Simulation summary

PET-OMat-S (machine-learned potential) run on Fe₅CoNi₄ (P2/m), -0.5% biaxial strain in the (001) plane finished: strain energy Es = 0.640 meV/atom, mean in-plane stress (negative in compression) = -1.874 GPa